Computed values

| crystal | space group | case | method | remark | highest stable charge [e] | lowest stable charge [e] |
|---|---|---|---|---|---|---|
| Ge₄SeS₃ | P1̄ | As on the S site, ordered-alloy cell, site 2i, Ge coordination number 3, mean interatomic distance to these Ge atoms 2.44 Å | r2SCAN+rVV10 with HSE06 band edges | a charge may not be stable; a further charge may be stable; this method missed its lab check | 1 | -1 |
| zincblende GaP | F4̄3m | Au on the Ga site | r2SCAN with HSE06 band edges | - | 0.00 | -2 |